| compound | symmetry | case | functional | remark | result |
|---|---|---|---|---|---|
| amorphous Si<sub>28</sub>B<sub>24</sub>N<sub>54</sub>C<sub>8</sub>H<sub>10</sub> cell representing SiBCN with 8 at.% H | - | reaction Si-N + H2O → Si-OH + H-N of one molecule with one Si-N bond, one bond chosen for a low-lying TS, d(Si–N) = 1.84 Å, ∠Si–N–Si = 108° and 129° from this bond, 4 N on the attacked Si, 3 Si on the leaving N | rev-vdW-DF2 on r2SCAN+rVV10 geometries | barely checked against measurements; the glass is a bond-switching model; this glass's gap and easiest reactions may be those of defects; probably about 0.2 eV too low, to judge by coupled cluster on molecules | transition-state energy (relative to the free gas and the empty glass) -0.20 eV; activation barrier (from the molecule's lowest state beside the bond) 0.64 eV |
| freestanding ZrO<sub>2</sub> membrane with (101) faces and 8 cation layers, derived from the polar oIII polymorph (Pca2_1) | - | c as the polar axis, uptake of 3 H<sub>2</sub>O per surface plus transfer of 1 H⁺ from the positive to the negative surface, cell area 37 Å² | r2SCAN on r2SCAN+rVV10 geometries | not checked against measurements; sensitive to the arrangement of H | vacuum level at the polarization's positive face minus that at its negative face -0.25 eV |
| L12 InMg<sub>3</sub> | - | r2SCAN-relaxed structure | PBEsol + Boltzmann transport with a constant relaxation time | the same calculation in r2SCAN missed its lab check on Hall coefficients for a constant mean free path; the mean Hall coefficient's sign depends on the scattering that is assumed | ordinary weak-field Hall coefficient at 295 K (negative if electron-like) 0.039 ×10⁻¹⁰ m³/C |
| monoclinic hafnium(IV) oxide | - | substitutional nitrogen on the oxygen site (N<sub>O</sub>), q = +2, 3-coordinate O site, point group C1 | RPBE at r2SCAN's lattice | - | bond length N-O (at the defect) 1.409 Å |
| CCO(ads) → C2(ads) + O(ads) on the W(110) surface | - | - | RPBE//rev-vdW-DF2 | - | activation barrier from the adsorbed reactant 0.75 eV |
| Al substituting for Ti at the 180° domain wall on (100) in tetragonal PbTiO<sub>3</sub> | - | epitaxially strained to SrTiO<sub>3</sub> (a and b fixed), charge state q = -1, defect at fractional coordinates (0.5, 0.5, 0.5) of the non-polar parent cell, one defect per 65 Å² of wall, planar wall motion | PBEsol on r2SCAN+rVV10 geometries | not checked against measurements | barrier for the same area of wall without the defect 0.317 eV |
| amorphous InGaZnO<sub>4</sub> (a-InGaZnO<sub>4</sub>) | - | H atom (neighbours Zn at 1.67 Å (which has 2 O), Zn at 1.75 Å (4 O); nearest O at 2.66 and 2.82 Å; H at 1.80 Å) at an O vacancy holding two H (charge +1; as two H on metals; the missing O was bonded to 1 Ga and 2 Zn; nearest metals Zn at 1.7 Å, Zn at 2.6 Å, Ga at 3.5 Å, Zn at 3.5 Å and Zn at 3.5 Å) | r2SCAN | a learned potential made the glass; this form is never the stable one in HSE06 | isotropic ¹H hyperfine coupling 474 MHz; principal ¹H hyperfine value (smallest in size) 469 MHz; principal ¹H hyperfine value (middle in size) 472 MHz; principal ¹H hyperfine value (largest in size) 480 MHz |
| gas-phase reaction AlMe2I → AlMe2 + I | - | - | CCSD(T)//PBE0-D3(BJ) | not checked against measurements | bond dissociation enthalpy at 298 K 363.7 kJ/mol |
| the gas-phase dissociative electron attachment e⁻ + Hf(OH)2 → Hf(OH) + OH⁻ | - | - | B2GP-PLYP-D3(BJ)//ωB97X-D3(BJ) | not checked against measurements | thermochemical threshold energy at 0 K 3.94 eV |
| β-Ga2O3 | C2/m | interstitial Li, charge +1, no free-carrier scattering, 1e20 defects/cm³ | r2SCAN + T-matrix and Boltzmann transport | this method missed its lab check on dopants that give free carriers; the defect's scattering is probably a little low; the longest shear waves are probably too slow | mean phonon-defect scattering rate (1 THz) 0.24 ns⁻¹ |
| Y/Al co-doped CaTiO<sub>3</sub> perovskite (6 Y replacing Ca and 6 Al replacing Ti per 8 f.u.) | - | single SQS, relaxed to zero stress | PBEsol | not checked against measurements; the perovskite cell's tilts and polarity may come from its cation order | energy relative to 0.25 perovskite CaTiO3 + 0.75 perovskite YAlO3 50.8 meV per formula unit |
| Se-doped InP (F-43m, 7.3×10²⁰ cm⁻³, 3.7% of P sites substituted) | - | ordered neutral dopants, r2SCAN+rVV10 lattice parameters of the pristine host, spin-orbit coupling neglected | LAK on r2SCAN geometries | not checked against measurements | Fermi level above the conduction band edge (undoped host with as many electrons in rigid bands) 0.840 eV; density of states at the Fermi level (undoped host with as many electrons in rigid bands) 5.9e+21 per eV per cm³ |
| amorphous In2O3 | - | In atom (bonded to 6 O; 3.62 Å from the defect) at an O vacancy holding two H (charge +2; as one H on metal and a hydroxyl; the missing O was bonded to 4 In; nearest metals In at 2.0 Å, In at 2.1 Å, In at 2.7 Å, In at 2.8 Å and In at 3.8 Å) | LAK on r2SCAN geometries | such values missed their lab check, which had only other elements; a learned potential made the glass | quadrupole coupling C_Q of ¹¹⁵In -128 MHz |
| a single Ru adatom on Rh(111) under 1.5% of biaxial tension | - | - | PBEsol | functionals disagree on its spin | distance to the nearest Rh atom (at its lowest site) 2.33 Å; height above the clean surface's outermost atom (at its lowest site) 1.54 Å; Bader charge (at its lowest site) 0.17 e; magnitude of its Hirshfeld spin moment (at its lowest site) 0.00 μB; energy in the hcp hollow less that in the fcc hollow -0.232 eV |
| N on O's site near the interface of amorphous Al2O3 on amorphous InGaZnO4 | - | 6.5 Å into the amorphous InGaZnO4 from interface 1 | HSE06 | one site in one model; the glass itself may hold the carrier; includes a wider rearrangement of the stack; this method missed its lab check | transition level above valence band of amorphous InGaZnO4 (+4/+3) 0.82 eV; transition level above valence band of amorphous InGaZnO4 (+3/+2) 2.06 eV; transition level above valence band of amorphous InGaZnO4 (+2/-1) 2.35 eV |
| Sn(NMe2)4 adsorbed on TiN(111), with a full layer of O in the places of the next N | - | adsorbed as the whole molecule, 1.08 per square nanometre | rev-vdW-DF2 | not checked against measurements; an idealized termination; a bond of the surface opens | adsorption energy (negative if bound) -1.54 eV |
| β-carborundum | - | substitutional lithium on the carbon site (Li<sub>C</sub>), q = +3, Li relaxed into a vacancy–Li_i-like complex, phonon–electron scattering omitted, n<sub>def</sub> = 1 × 10^20 cm^-3 | r2SCAN + T-matrix and Boltzmann transport | this method missed its lab check on dopants that give free carriers; the defect's scattering is probably a little low | mean phonon-defect scattering rate from the force-constant change alone (2 THz) 0.44 ns⁻¹; mean phonon-defect scattering rate from the force-constant change alone (3 THz) 3.2 ns⁻¹; mean phonon-defect scattering rate from the force-constant change alone (4 THz) 20 ns⁻¹; mean phonon-defect scattering rate from the force-constant change alone (6 THz) 330 ns⁻¹; mean phonon-defect scattering rate from the force-constant change alone (8 THz) 140 ns⁻¹; mean phonon-defect scattering rate from the force-constant change alone (12 THz) 130 ns⁻¹ |
| Hf–N bond cleavage in Hf(OH)<sub>3</sub>-NHHf(OH)<sub>3</sub> (a cluster model of an oxidized hafnium nitride surface) by HCl in aqueous solution | - | reactants plus 3 explicit H2O, preformed etchant complex conc. 1 M, incoming group attaches to the metal first | LC-ωPBE-D3(BJ)/SMD//B3LYP-D4 | this method missed its lab check; includes the metal's uptake of water; the metal may hold too few waters; forms with a further bridge, which can be much lower, were left out | Gibbs energy of the reactant complex relative to the separated reactants (25 °C) -193.5 kJ/mol; Gibbs energy of the first transition state relative to the separated reactants (Hf-Cl forms, 25 °C) -168.8 kJ/mol; Gibbs energy of the intermediate relative to the separated reactants (with the bond whole and a new group other than water on the metal, 25 °C) -221.2 kJ/mol; Gibbs energy of the second transition state relative to the separated reactants (Hf-N breaks, 25 °C) -155.9 kJ/mol; Gibbs energy of the product complex relative to the separated reactants (25 °C) -247.2 kJ/mol |
| alpha-quartz SiO2 | P3221 | Te on O's site, net spin 2 μB at charge +2 and 1 μB at charge +1, in a metastable form at charge +1 | r2SCAN | from an extrapolated curve; such values missed their lab check | relaxation energy (charge +2, from the geometry of charge +1) 2.12 eV |
| ruthenium monoaluminide | Pm-3m | Ni substituting for Al at the (110) antiphase boundary, 1/2[1-11] shift, after a sideways translation away from the ideal geometry | PBEsol on r2SCAN geometries | not checked against measurements | segregation energy (on the site nearest the fault plane, negative if bound) -0.249 eV |
| thermal ALD of Mo on Mo(110) from MoH2Cp2, then O2, then H2 | - | doses: 10 Pa for 2 s then 100 Pa for 10 s then 100 Pa for 10 s, with 5 s purges | a mean-field microkinetic model on optB88-vdW//rev-vdW-DF2 (worse than guessing on published processes) | this model missed its lab check; the model has no sink for the precursor's carbon, so any that stays limits growth; saturation is unsure, as dense layers rebuild the surface; self-limited growth, with solid MoO2 favoured | net Mo growth per cycle (200 °C) 1.6 atoms/nm²; net Mo growth per cycle (300 °C) 1.5 atoms/nm² |
| gaseous Ir(C4H6) | - | name: (butadiene)iridium | B2GP-PLYP-D3(BJ)//ωB97X-D3(BJ) | not checked against measurements | vertical ionization energy 6.40 eV; adiabatic ionization energy 6.18 eV; vertical electron affinity 0.52 eV; adiabatic electron affinity 1.18 eV; anion vertical detachment energy 1.26 eV |
| splitting of CHNH* into CH* and NH* on the TaSi<sub>2</sub>(10-12) surface with silicon as the outermost layer | - | - | rev-vdW-DF2 | - | C-N distance in the transition state (breaking bond) 2.08 Å; magnitude of the transition state's imaginary frequency (rigid slab) 457 cm-1; net Bader charge on the adsorbate in the transition state -2.08 e; zero-point correction to the forward barrier -0.08 eV |
| bare (0001)-oriented ruthenium surface | - | S atom (bonded to H and C, and to 2 Ru of the surface) of intact adsorbed MeSH, at a coverage of 0.99/nm² | RPBE ΔSCF on r2SCAN+rVV10 geometries | not checked against measurements; at best metastable, as a reacted form is lower | core-level S 2p3/2 binding-energy shift (relative to S bonded to H and C in gaseous MeSH, after adding the adsorbate-free surface's work function) -0.46 eV |